Calculated properties

## HfZrO4 in Pc, Mg on Hf's site next to a vacancy of O, polar orthorhombic phase, Hf and Zr in alternate (001) planes, charge +1, spin 1/2, on the O site with 2 Hf and 1 Zr at a mean 2.11 Å, about C1 symmetry, nucleus: Mg with 6 O at 2.06 to 2.31 Å, part of the defect, 2.21 Å from the atom with the most spin
r2SCAN on HSE06 geometries results
remark: this charge is never the stable one
e²qQ/h for ²⁵Mg: -9.11 MHz
Voronoi atomic spin population ρ: -0.004 electrons